DFT results

spinel trisilicon tetranitride, under uniaxial strain of -1.6% in the [110] direction by DFT-r2SCAN (remark: doubtful) -> m_h* (harmonic average over directions) 0.737 m0
trigonal La2Y3ScSe9 in #156 by MS1 -> m_h* (harmonic average over directions) 0.455 m0
corundum-type indium sesquioxide in #167 by M06-SX (remark: doubtful) -> m_h* (harmonic average over directions) 1.424 m0
orthorhombic HfO3 in #63 by DFT (LDA) (remark: doubtful) -> m_h* (harmonic average over directions) 3.119 m0